First-principles data

DFT-PBEsol gives Cd1 Si2 Sr1 Zn2 (space group P-3m1) a room-temperature resistivity of 47 μΩ cm.